Relaxed structures from a DFT study of interstitial H near the interface of HfO2 on GaAs(110)

They can include metastable forms and reference structures, such as a clean host or a free molecule. Learned potentials proposed many of the starting structures, and made any amorphous part.

A periodic cell (As96Ga96H9Hf78O156, charge +1), relaxed in HSE06:
435
Lattice="11.3358 12.0234 0 -11.3358 12.0234 0 -0.0142 0.5917 27.5038" pbc="T T T"
As 7.054 12.125 0.043
Ga -3.125 14.29 0.108
As -10.097 12.129 0.307
As 1.253 12.133 0.303
As -4.438 16.391 0.285
As 6.971 16.367 0.266
As 1.32 4.037 0.437
Ga -8.507 14.068 0.443
Ga 2.839 14.068 0.427
As 1.332 16.061 0.432
Ga 8.7 10.347 0.507
Ga -2.637 10.378 0.477
Ga 8.17 14.221 0.497
Ga -2.801 6.173 0.64
Ga -8.678 10.153 0.573
Ga 2.663 10.16 0.573
Ga -2.829 18.174 0.637
As 1.294 8.084 0.719
As -3.992 8.311 0.651
As 7.333 8.302 0.657
As 1.292 20.1 0.719
Ga 2.626 6.027 0.801
Ga 2.633 18.048 0.791
Ga -5.484 12.206 2.2
Ga 5.825 12.188 2.245
As -1.522 14.196 2.19
As -1.463 2.162 2.329
Ga 0.048 0.18 2.429
As -7.024 10.24 2.371
As 4.302 10.226 2.384
Ga 0.021 12.253 2.404
As -7.036 14.136 2.416
As 4.302 14.139 2.414
Ga -5.674 16.192 2.415
Ga 5.675 16.186 2.411
Ga 0 4.116 2.478
As 4.318 6.201 2.507
Ga -5.629 8.239 2.505
Ga 5.701 8.229 2.514
Ga -0.023 16.1 2.459
As 4.337 18.224 2.488
As -1.372 6.147 2.577
As -1.375 10.252 2.555
As -1.381 18.151 2.567
As -1.371 22.252 2.575
Ga -0.072 8.211 2.708
Ga -0.073 20.204 2.711
Ga -2.817 14.179 4.305
As 1.477 4.152 4.427
Ga -8.452 10.229 4.412
Ga 2.867 10.239 4.418
As -9.888 12.226 4.449
As -4.255 12.193 4.351
As 1.434 12.238 4.428
As 7.081 12.184 4.376
Ga 2.922 14.184 4.449
Ga 8.508 14.173 4.394
As -4.257 16.168 4.422
As 1.468 16.174 4.408
As 7.083 16.172 4.428
Ga -2.859 6.156 4.518
Ga 2.866 6.187 4.499
As -4.227 8.197 4.5
As 7.106 8.189 4.506
Ga -2.835 10.222 4.51
Ga 8.5 10.209 4.527
Ga -8.407 14.179 4.451
Ga -2.86 18.17 4.513
Ga 2.872 18.197 4.484
As 1.474 8.208 4.563
As 1.484 20.222 4.557
As -1.406 14.205 6.339
As -1.394 2.178 6.387
Ga 0.035 4.177 6.414
As -7.073 10.204 6.438
As 4.255 10.205 6.44
Ga -5.64 12.194 6.378
Ga 5.687 12.191 6.394
Ga 0.032 16.195 6.4
Ga 0.028 0.177 6.471
As -1.395 6.179 6.474
As 4.285 6.181 6.496
Ga -5.656 8.201 6.485
Ga 0.019 8.193 6.538
Ga 5.675 8.201 6.489
As -1.387 10.201 6.491
Ga 0.023 12.213 6.456
As -7.057 14.188 6.482
As 4.276 14.189 6.479
Ga -5.648 16.189 6.453
Ga 5.683 16.19 6.456
As -1.395 18.2 6.47
As 4.284 18.205 6.489
Ga 0.027 20.206 6.534
As -1.382 22.215 6.5
As 1.466 4.188 8.395
As -4.216 12.186 8.369
As 7.12 12.182 8.378
Ga -2.817 14.206 8.358
Ga 8.516 14.204 8.389
As 1.462 16.211 8.386
Ga -2.824 6.185 8.471
Ga 2.872 6.191 8.508
As -4.234 8.203 8.479
As 1.449 8.183 8.518
As 7.1 8.203 8.481
Ga -8.494 10.209 8.454
Ga -2.787 10.189 8.506
Ga 2.835 10.212 8.456
Ga 8.549 10.185 8.513
As -9.92 12.201 8.502
As 1.409 12.204 8.493
Ga -8.486 14.186 8.48
Ga 2.846 14.187 8.478
As -4.242 16.203 8.457
As 7.094 16.202 8.458
Ga -2.823 18.209 8.467
Ga 2.871 18.212 8.504
As 1.452 20.205 8.517
Ga -5.657 12.191 10.346
Ga 5.676 12.19 10.35
As -1.357 14.231 10.337
As -1.353 2.206 10.355
Ga 0.068 4.202 10.378
Ga -5.705 16.201 10.447
Ga 0.065 16.226 10.371
Ga 5.629 16.201 10.446
As -1.401 6.175 10.459
As 4.266 6.211 10.531
Ga 0.055 8.144 10.536
Ga -5.683 8.236 10.461
Ga 5.651 8.237 10.464
As -7.13 10.22 10.476
As -1.336 10.163 10.513
As 4.201 10.22 10.477
Ga 0.022 12.211 10.547
As -7.092 14.179 10.49
As 4.242 14.179 10.488
As -1.403 18.199 10.458
As 4.265 18.234 10.529
Ga 0.057 20.166 10.535
As -1.335 22.184 10.518
Ga 0.025 24.23 10.553
As -4.05 12.188 12.207
As 7.287 12.187 12.206
As 1.531 4.172 12.339
Ga -2.841 14.307 12.253
Ga 8.495 14.306 12.265
As 1.528 16.197 12.333
Ga -2.949 6.217 12.363
As -4.309 16.221 12.446
As 7.03 16.222 12.44
Ga -2.952 18.24 12.362
As -4.307 8.234 12.463
As 7.026 8.233 12.465
Ga -2.763 10.123 12.5
Ga 8.572 10.121 12.503
Ga -8.594 10.209 12.498
Ga 2.736 10.21 12.498
As 1.457 8.116 12.572
As -9.966 12.231 12.645
As 1.365 12.234 12.643
Ga -8.424 14.154 12.588
Ga 2.908 14.156 12.585
As 1.457 20.139 12.572
Ga 2.975 6.147 12.658
Ga 2.972 18.17 12.657
Ga -5.654 12.104 13.932
Ga 5.676 12.103 13.924
As -1.312 2.342 14.209
Ga -0.003 4.502 14.157
As -1.318 14.369 14.202
Ga -0.007 16.526 14.151
As -1.659 6.247 14.408
Ga -0.153 8.203 14.419
As -7.175 10.238 14.413
As 4.157 10.237 14.41
As -1.663 18.269 14.408
Ga -0.157 20.225 14.416
Ga -5.685 8.255 14.516
Ga 5.646 8.252 14.518
Ga -5.645 16.186 14.534
Ga 5.692 16.19 14.522
Ga -0.21 12.238 14.624
Ga 11.131 12.231 14.623
As -6.987 14.085 14.566
As 4.349 14.089 14.559
As -1.538 10.201 14.679
As -1.538 22.222 14.68
As 4.296 6.188 14.761
As 4.301 18.214 14.759
H -2.361 14.424 15.3
H 8.984 14.417 15.31
O 1.151 5.051 15.449
O 1.151 17.083 15.438
O -4.862 11.691 15.606
O 6.471 11.692 15.595
H -4.732 8.478 15.738
H 6.599 8.476 15.74
O -4.324 16.157 15.969
O 7.017 16.163 15.955
O 0.404 8.032 16.315
O 0.401 20.056 16.314
O 0.086 0.74 16.51
O 0.075 12.769 16.513
Hf -6.971 11.952 16.613
Hf 4.364 11.953 16.607
Hf -3.008 5.624 16.73
Hf -3.013 17.643 16.733
Hf 1.572 6.273 16.822
Hf 1.563 18.297 16.82
O -2.676 7.906 17.21
O -2.677 19.916 17.21
O -2.279 3.828 17.307
Hf -1.103 9.084 17.32
O -2.284 15.847 17.312
Hf -1.106 21.091 17.326
O -4.802 6.313 17.432
Hf -4.117 11.617 17.391
Hf 7.223 11.62 17.375
O -4.805 18.332 17.442
O -8.609 10.78 17.485
O 2.733 10.782 17.478
O -8.255 13.239 17.474
O -5.479 13.23 17.472
O 3.072 13.241 17.456
O 5.855 13.228 17.463
Hf -0.947 2.34 17.623
O 3.241 7.509 17.632
Hf -0.952 14.366 17.638
Hf -4.416 14.901 17.632
Hf 6.918 14.899 17.603
O 3.234 19.536 17.631
O 2.893 4.937 17.713
O -2.805 13.341 17.714
O 8.535 13.342 17.681
O 2.891 16.963 17.698
O -5.976 10.531 17.776
O 5.366 10.531 17.77
O -2.369 10.667 17.82
O 8.966 10.657 17.794
O -6.244 15.821 17.872
O 5.09 15.819 17.86
Hf 4.635 5.958 18.013
Hf 4.633 17.988 17.991
O 0.251 5.581 18.065
Hf -10.035 12.226 18.059
Hf 1.296 12.221 18.054
O 0.244 17.592 18.058
O 1.082 2.482 18.205
O 1.075 14.511 18.203
Hf -8.13 15.067 18.388
Hf 3.194 15.07 18.368
Hf -7.641 9.32 18.477
Hf 3.701 9.321 18.466
O -2.615 5.968 18.738
O 0.061 10.451 18.664
O -2.616 17.984 18.74
O 0.028 22.477 18.69
Hf -3.915 7.584 18.914
Hf -3.912 19.598 18.925
O -0.518 0.965 19.122
O -0.709 7.976 19.057
O -0.52 12.989 19.132
O -0.71 19.985 19.063
O -6.063 7.764 19.229
O 5.277 7.766 19.234
O -4.09 11.804 19.497
O 7.266 11.794 19.48
Hf -0.784 5.974 19.643
Hf -2.018 11.736 19.589
Hf 9.345 11.701 19.564
O 7.149 15.255 19.638
Hf -0.79 17.972 19.644
O -0.907 3.488 19.663
O -4.187 15.259 19.67
O -0.919 15.512 19.68
O 2.152 9.101 19.86
O -3.674 9.284 19.878
O 7.681 9.28 19.878
O 2.142 21.124 19.868
O -9.407 12.721 19.993
O 1.93 12.719 19.983
O 4.327 14.177 20.028
O 2.249 15.795 20.046
O -6.44 17.269 19.997
O 4.904 17.276 19.971
O 2.243 3.766 20.054
O -7.005 14.183 20.056
O -7.132 10.369 20.225
O 4.21 10.374 20.21
Hf 0.718 2.428 20.429
Hf 0.159 9.2 20.361
Hf 0.717 14.456 20.429
Hf 0.153 21.206 20.379
Hf 6.283 10.493 20.634
Hf -5.062 10.492 20.655
O -4.09 6.835 20.819
O -4.092 18.851 20.827
Hf -2.555 3.414 20.875
O 8.94 13.29 20.935
Hf -2.563 15.438 20.931
Hf 5.506 15.5 20.92
O -2.405 13.299 20.976
Hf -5.815 15.494 20.977
O 0.67 6.393 21.055
O -1.224 10.63 21.076
O 0.662 18.416 21.053
O -1.22 22.657 21.094
O -1.936 5.304 21.223
Hf -7.849 12.628 21.25
Hf 3.488 12.627 21.235
O -1.939 17.33 21.233
Hf 5.255 18.84 21.246
Hf 5.256 6.824 21.251
O 3.285 7.084 21.46
O 3.288 19.103 21.45
Hf 2.268 5.173 21.567
O -5.921 12.115 21.624
O 5.421 12.116 21.602
Hf 2.261 17.2 21.561
O -1.279 8.071 21.675
Hf -8.22 9.173 21.745
Hf 3.125 9.182 21.732
O -1.283 20.095 21.686
O -6.052 8.83 21.888
O 5.284 8.845 21.881
O 0.158 1.291 22.095
O 0.899 3.696 22.12
O 0.158 13.33 22.083
O 0.898 15.732 22.113
O -4.127 16.363 22.122
O 7.205 16.372 22.071
O 1.139 8.949 22.221
O 4.108 16.311 22.236
O 1.136 20.954 22.235
O 7.53 10.865 22.336
O -7.241 16.299 22.258
O -3.82 10.854 22.353
Hf -3.168 6.281 22.559
O -8.287 11.07 22.571
O 3.057 11.077 22.558
O -8.456 13.891 22.606
O 2.893 13.905 22.582
Hf -3.173 18.292 22.584
Hf -2.14 9.596 22.736
O -5.422 14.348 22.724
O 5.923 14.353 22.677
Hf -2.144 21.612 22.744
O -2.031 2.989 22.799
Hf 9.652 12.926 22.814
Hf -1.672 12.94 22.865
O -2.027 15.029 22.858
Hf 0.216 7.285 23.046
Hf 0.193 19.282 23.061
O -5.439 6.499 23.173
O -5.468 18.545 23.178
O -3.59 8.273 23.332
O -3.597 20.304 23.335
O 1.768 5.903 23.383
Hf -5.088 12.278 23.415
Hf 6.253 12.267 23.391
O 1.778 17.933 23.383
O -1.353 6.105 23.606
O -1.36 18.101 23.625
Hf 0.952 2.412 23.738
Hf 0.946 14.45 23.738
O -1.307 11.163 23.793
O 10.024 11.173 23.796
Hf -5.532 8.659 23.914
Hf 5.799 8.656 23.912
Hf 4.21 15.066 23.948
Hf 7.531 15.216 23.868
O -7.805 8.834 23.95
O 3.527 8.862 23.95
O -3.432 13.169 24.041
O 7.902 13.186 24.002
Hf -7.121 15.071 23.975
Hf -3.75 15.212 24.011
O -1.074 8.625 24.174
O -1.086 20.644 24.187
O -5.813 10.608 24.309
O 5.544 10.612 24.308
O -3.504 5.269 24.473
O -6.759 12.982 24.498
O 4.591 12.982 24.467
O -3.533 17.351 24.481
O -0.668 1.494 24.644
Hf -7.939 11.394 24.559
Hf 3.413 11.383 24.551
O -0.619 13.485 24.61
O -9.654 12.448 24.657
O 1.721 12.449 24.662
O 2.403 3.238 24.833
O 3.998 5.049 24.796
O 2.421 15.254 24.83
O 4.009 17.066 24.789
O 0.153 4.257 24.905
O 0.179 16.267 24.894
O -5.424 15.57 25.02
O 5.927 15.558 24.984
O 0.885 7.297 25.161
Hf -5.525 17.713 25.197
Hf 5.818 17.698 25.174
O 0.875 19.316 25.167
Hf -1.522 5.165 25.334
Hf 2.026 5.272 25.289
O 0.964 9.891 25.336
Hf 2.027 17.283 25.285
O 0.946 21.911 25.343
H -1.707 2.551 25.431
Hf -0.029 11.691 25.394
Hf -1.529 17.118 25.374
Hf -0.054 23.684 25.397
O -2.378 3.252 25.64
O -5.624 7.608 25.553
O 5.681 7.629 25.56
Hf 2.553 8.553 25.679
Hf 2.539 20.569 25.671
O -2.528 15.405 25.786
Hf -0.594 8.607 26.077
Hf -0.612 20.593 26.09
O -7.933 10.325 26.308
O 3.42 10.328 26.314
O 3.102 6.777 26.423
O 3.108 18.802 26.413
O -1.595 6.817 26.556
O -1.323 10.452 26.594
O -1.602 18.806 26.57
O -1.337 22.454 26.604
H -7.472 14.635 26.78
H 3.891 14.64 26.78
H -4.9 8.838 26.956
H 6.427 8.851 26.96
As -4.303 12.725 27.501

A periodic cell (As96Ga96H9Hf78O156, net moment 1 μB), relaxed in HSE06:
435
Lattice="11.3358 12.0234 0 -11.3358 12.0234 0 -0.0142 0.5917 27.5038" pbc="T T T"
As -4.284 12.14 0.004
As 7.17 12.252 0.061
Ga -3.126 14.297 0.117
As 7 16.328 0.248
As -10.118 12.14 0.319
As 1.263 12.132 0.302
As -4.437 16.402 0.29
As 1.295 4.041 0.448
Ga -8.526 14.078 0.445
Ga 2.854 14.069 0.433
Ga 8.545 14.298 0.422
As 1.346 16.064 0.434
Ga -2.637 10.377 0.483
Ga 8.7 10.397 0.509
Ga -2.824 6.163 0.624
Ga -8.691 10.168 0.577
Ga 2.681 10.162 0.58
Ga -2.832 18.192 0.64
As 1.301 8.088 0.721
As -3.992 8.32 0.656
As 7.348 8.329 0.658
As 1.294 20.102 0.721
Ga 2.619 6.019 0.81
Ga 2.646 18.054 0.796
Ga -5.49 12.212 2.203
Ga 5.902 12.226 2.206
As -1.514 14.199 2.192
As -7.027 10.245 2.373
As 4.335 10.259 2.378
Ga 0.03 12.252 2.401
As -7.04 14.145 2.417
As 4.328 14.141 2.408
Ga -5.679 16.201 2.418
Ga 5.711 16.182 2.37
Ga 0.059 0.196 2.473
As -1.429 2.155 2.505
Ga 0.007 4.102 2.521
As 4.323 6.215 2.508
Ga -5.629 8.245 2.503
Ga 5.707 8.246 2.509
Ga -0.016 16.106 2.456
As 4.353 18.22 2.492
As -1.375 6.139 2.565
As -1.366 10.252 2.556
As -1.376 18.156 2.567
As -1.361 22.259 2.579
Ga -0.076 8.199 2.707
Ga -0.071 20.213 2.716
Ga -2.813 14.183 4.303
Ga -8.439 10.229 4.425
Ga 2.884 10.245 4.401
As -4.25 12.197 4.351
As 1.447 12.243 4.424
As 7.092 12.196 4.388
Ga 2.941 14.189 4.436
As -4.253 16.173 4.422
As 1.479 16.178 4.405
As 7.09 16.17 4.426
As 1.501 4.171 4.452
Ga -2.852 6.153 4.51
Ga 2.882 6.2 4.509
As -4.221 8.197 4.499
As 7.114 8.199 4.504
Ga -2.831 10.223 4.507
Ga 8.51 10.222 4.527
As -9.864 12.222 4.477
Ga -8.4 14.186 4.461
Ga 8.528 14.176 4.495
Ga -2.857 18.179 4.51
Ga 2.884 18.203 4.48
As 1.482 8.216 4.559
As 1.492 20.225 4.56
As -1.399 14.208 6.337
Ga 0.048 4.184 6.43
As -7.057 10.201 6.448
As 4.259 10.208 6.439
Ga -5.631 12.196 6.38
Ga 0.032 12.216 6.449
Ga 5.694 12.192 6.392
Ga 0.041 16.2 6.394
Ga 5.693 16.195 6.447
Ga 0.038 0.183 6.489
As -1.377 2.186 6.471
As -1.388 6.183 6.473
As 4.3 6.191 6.506
Ga -5.643 8.198 6.486
Ga 0.027 8.195 6.532
Ga 5.688 8.211 6.489
As -1.379 10.204 6.488
As -7.045 14.192 6.489
As 4.284 14.193 6.477
Ga -5.64 16.195 6.455
As -1.388 18.204 6.468
As 4.291 18.207 6.492
Ga 0.033 20.214 6.533
As -1.375 22.221 6.505
As 1.479 4.193 8.409
As -4.206 12.187 8.371
As 7.124 12.187 8.385
Ga -2.808 14.209 8.355
Ga 8.524 14.207 8.443
As 1.467 16.214 8.383
Ga -2.814 6.183 8.47
Ga 2.883 6.196 8.514
As -4.222 8.202 8.481
As 1.455 8.185 8.518
As 7.109 8.21 8.484
Ga -8.483 10.209 8.459
Ga -2.778 10.19 8.504
Ga 2.841 10.213 8.451
Ga 8.556 10.193 8.516
As -9.907 12.201 8.517
As 1.416 12.207 8.49
Ga -8.477 14.188 8.484
Ga 2.853 14.19 8.471
As -4.232 16.207 8.458
As 7.097 16.204 8.461
Ga -2.815 18.214 8.464
Ga 2.878 18.215 8.502
As 1.459 20.208 8.518
Ga -5.647 12.192 10.347
As -1.35 14.233 10.336
As -1.344 2.208 10.4
Ga 0.077 4.203 10.389
Ga 5.679 12.191 10.35
Ga -5.696 16.204 10.447
Ga 0.071 16.229 10.366
Ga 5.633 16.204 10.442
As -1.395 6.174 10.462
As 4.274 6.215 10.538
Ga 0.061 8.142 10.535
Ga -5.673 8.234 10.461
Ga 5.658 8.241 10.464
As -7.118 10.218 10.479
As -1.329 10.163 10.514
As 4.204 10.221 10.476
Ga 0.029 12.212 10.544
As -7.082 14.18 10.494
As 4.244 14.181 10.485
As -1.397 18.202 10.457
As 4.269 18.236 10.532
Ga 0.062 20.17 10.534
As -1.329 22.188 10.522
Ga -11.301 12.207 10.564
As -4.042 12.189 12.208
As 7.286 12.188 12.211
As 1.541 4.172 12.346
Ga -2.833 14.308 12.251
Ga 8.493 14.307 12.295
As 1.531 16.198 12.33
Ga -2.941 6.216 12.365
As -4.301 16.221 12.445
As 7.03 16.225 12.441
Ga -2.947 18.241 12.36
As -4.3 8.233 12.464
As 7.031 8.236 12.466
Ga -2.757 10.123 12.499
Ga 8.576 10.124 12.504
Ga -8.584 10.205 12.498
Ga 2.735 10.208 12.493
As 1.458 8.113 12.574
As -9.952 12.228 12.649
As 1.367 12.233 12.643
Ga -8.414 14.154 12.59
Ga 2.909 14.156 12.58
As 1.462 20.139 12.571
Ga 2.983 6.148 12.665
Ga 2.976 18.171 12.656
Ga -5.646 12.102 13.934
Ga 5.667 12.101 13.919
Ga -0.003 16.525 14.148
As -1.301 2.341 14.227
Ga 0.004 4.504 14.16
As -1.313 14.368 14.202
As -1.656 6.244 14.412
Ga -0.151 8.203 14.423
As -7.166 10.235 14.412
As 4.152 10.232 14.407
As -1.661 18.266 14.407
Ga -0.156 20.223 14.411
Ga -5.678 8.253 14.516
Ga 5.651 8.255 14.518
Ga -5.637 16.185 14.533
Ga 5.688 16.193 14.516
Ga -0.209 12.236 14.626
Ga 11.141 12.223 14.616
As -6.978 14.084 14.566
As 4.345 14.09 14.557
As -1.537 10.2 14.68
As -1.534 22.219 14.675
As 4.307 6.187 14.765
As 4.301 18.216 14.759
H -2.358 14.426 15.297
H 9.013 14.402 15.346
O 1.162 5.06 15.445
O 1.156 17.084 15.432
O -4.857 11.688 15.608
O 6.462 11.686 15.586
H -4.726 8.474 15.738
H 6.599 8.486 15.743
O 7.014 16.165 15.943
O -4.319 16.151 15.967
O 0.403 8.037 16.319
O 0.397 20.055 16.311
O 0.092 0.728 16.498
O 0.067 12.764 16.515
Hf -6.971 11.948 16.612
Hf 4.352 11.947 16.605
Hf -3.013 5.623 16.733
Hf -3.011 17.64 16.735
Hf 1.57 6.277 16.826
Hf 1.554 18.296 16.82
O -2.678 7.903 17.212
O -2.677 19.896 17.206
O -2.291 3.822 17.306
Hf -1.108 9.084 17.325
O -2.285 15.843 17.314
Hf -1.112 21.079 17.325
O -4.808 6.311 17.426
Hf -4.12 11.616 17.397
Hf 7.215 11.612 17.365
O 3.059 13.236 17.449
O -4.807 18.324 17.436
O -8.611 10.775 17.48
O 2.723 10.776 17.477
O -8.255 13.236 17.465
O -5.483 13.228 17.471
O 5.842 13.218 17.455
Hf -0.951 2.335 17.604
O 3.238 7.503 17.63
Hf -0.958 14.36 17.643
Hf -4.418 14.898 17.633
Hf 6.902 14.891 17.581
O 3.221 19.537 17.625
O 2.888 4.936 17.714
O -2.813 13.34 17.713
O 8.528 13.332 17.66
O 2.879 16.967 17.7
O -5.979 10.529 17.775
O 5.354 10.523 17.76
O 8.956 10.644 17.768
O -2.369 10.671 17.822
O 5.074 15.816 17.837
O -6.248 15.818 17.864
Hf 4.634 5.952 18.011
Hf -10.034 12.225 18.049
O 0.225 17.587 18.047
Hf 4.625 17.991 17.981
O 0.24 5.585 18.058
Hf 1.287 12.212 18.058
O 1.082 2.482 18.186
O 1.066 14.506 18.205
Hf -8.133 15.064 18.384
Hf 3.18 15.068 18.36
Hf -7.644 9.315 18.479
Hf 3.694 9.315 18.465
O -2.625 5.962 18.739
O 0.059 10.444 18.668
O -2.624 17.973 18.746
O 0.008 22.473 18.69
Hf -3.927 7.583 18.916
Hf -3.919 19.585 18.928
O -0.515 0.96 19.096
O -0.721 7.974 19.061
O -0.53 12.983 19.136
O -0.714 19.978 19.063
O -6.071 7.771 19.216
O 5.275 7.756 19.231
Hf 9.349 11.687 19.539
O -4.096 11.804 19.501
O 7.263 11.774 19.462
O -0.904 3.491 19.636
Hf -0.79 5.976 19.643
Hf -2.026 11.73 19.602
O 7.123 15.242 19.606
Hf -0.796 17.963 19.645
O -4.19 15.255 19.672
O -0.925 15.509 19.684
O 2.143 9.093 19.859
O -3.679 9.29 19.866
O 7.687 9.269 19.865
O 2.133 21.128 19.866
O 2.24 3.764 20.049
O -9.406 12.725 19.979
O 1.92 12.711 19.984
O 4.307 14.175 20.007
O 2.238 15.798 20.042
O -6.436 17.261 19.992
O 4.902 17.282 19.952
O -7.006 14.18 20.051
O -7.139 10.372 20.223
O 4.207 10.351 20.205
Hf 0.711 2.428 20.415
Hf 0.155 9.19 20.369
Hf 0.712 14.453 20.435
Hf 0.144 21.2 20.382
Hf 6.281 10.478 20.623
Hf -5.067 10.487 20.66
Hf -2.566 3.42 20.82
O -4.099 6.848 20.818
O -4.099 18.848 20.831
O 8.938 13.277 20.874
Hf -2.568 15.436 20.938
Hf 5.49 15.501 20.896
O -2.411 13.296 20.983
Hf -5.82 15.487 20.979
O 0.653 18.422 21.049
O 0.664 6.392 21.051
O -1.226 10.62 21.08
O -1.228 22.662 21.092
O -1.938 5.304 21.216
Hf -7.854 12.623 21.245
Hf 3.48 12.632 21.234
O -1.945 17.328 21.237
Hf 5.249 6.812 21.257
Hf 5.248 18.827 21.256
O 3.279 19.104 21.438
O 3.279 7.077 21.456
Hf 2.257 5.17 21.568
O -5.926 12.114 21.624
O 5.412 12.102 21.578
Hf 2.248 17.203 21.559
O -1.294 8.059 21.685
Hf 3.118 9.175 21.733
O -1.288 20.098 21.688
Hf 3.112 21.194 21.745
O -6.059 8.827 21.882
O 5.278 8.833 21.88
O 7.189 16.385 22.02
O 0.165 1.279 22.068
O 0.89 3.691 22.109
O 0.147 13.331 22.086
O 0.883 15.736 22.111
O -4.132 16.36 22.125
O 1.132 8.938 22.222
O 4.1 16.332 22.219
O 1.131 20.952 22.234
O 7.514 10.847 22.321
O -3.82 10.857 22.35
O -7.245 16.302 22.255
Hf -3.164 6.291 22.561
O -8.296 11.069 22.567
O 3.051 11.075 22.551
O -8.455 13.889 22.6
O 2.871 13.917 22.563
O 5.881 14.349 22.629
Hf -3.181 18.288 22.59
O -2.044 2.962 22.704
Hf -2.143 9.594 22.745
O -5.427 14.347 22.726
Hf -2.155 21.61 22.745
Hf 9.645 12.911 22.756
Hf -1.68 12.939 22.877
O -2.034 15.028 22.865
Hf 0.201 7.271 23.061
Hf 0.186 19.285 23.068
O -5.455 6.509 23.172
O -5.475 18.538 23.183
O -3.595 8.278 23.334
O -3.605 20.297 23.339
O 1.759 5.893 23.385
Hf -5.095 12.275 23.417
Hf 6.235 12.266 23.369
O 1.771 17.935 23.382
O -1.359 6.094 23.628
O -1.366 18.1 23.626
Hf 0.949 2.404 23.723
Hf 0.936 14.453 23.741
O -1.312 11.163 23.799
O 10.009 11.171 23.785
Hf 7.519 15.23 23.795
Hf -5.542 8.643 23.917
Hf 5.79 8.656 23.913
O -7.815 8.833 23.949
O 3.522 8.859 23.948
O 7.891 13.184 23.92
Hf 4.204 15.076 23.93
O -3.441 13.168 24.048
Hf -7.126 15.071 23.976
Hf -3.755 15.211 24.021
O -1.07 8.627 24.177
O -1.094 20.643 24.19
O -5.823 10.603 24.299
O 5.537 10.612 24.299
O -3.533 5.288 24.445
O 4.575 12.983 24.442
Hf 3.403 11.379 24.549
O -6.765 12.981 24.5
O -3.541 17.351 24.486
O -0.677 1.486 24.596
Hf -7.949 11.395 24.557
O -0.624 13.483 24.616
O -9.664 12.45 24.653
O 1.717 12.454 24.656
O 2.395 3.232 24.825
O 3.989 5.044 24.799
O 2.416 15.258 24.82
O 4.01 17.064 24.795
O 0.149 4.254 24.909
O 5.925 15.548 24.939
O 0.174 16.271 24.899
O -5.431 15.569 25.024
O 0.887 7.3 25.163
Hf -5.536 17.713 25.204
Hf 5.829 17.682 25.207
O 0.871 19.322 25.166
H -1.724 2.517 25.251
Hf 2.012 5.264 25.298
O 0.971 9.895 25.334
Hf 2.03 17.286 25.287
O 0.938 21.918 25.337
O -2.399 3.238 25.371
Hf -1.545 5.121 25.365
Hf -0.027 11.684 25.399
Hf -1.533 17.122 25.379
Hf -0.072 23.69 25.388
O -5.625 7.602 25.556
O 5.67 7.63 25.562
Hf 2.553 8.549 25.686
Hf 2.532 20.575 25.674
O -2.531 15.407 25.789
Hf -0.599 8.595 26.085
Hf -0.616 20.603 26.095
O -7.942 10.333 26.308
O 3.425 10.327 26.312
O 3.096 6.769 26.428
O 3.104 18.808 26.411
O -1.617 6.837 26.548
O -1.321 10.448 26.598
O -1.603 18.811 26.572
O -1.336 22.461 26.6
H -7.484 14.646 26.787
H 3.888 14.641 26.77
H -4.903 8.865 26.962
H 6.437 8.873 26.963
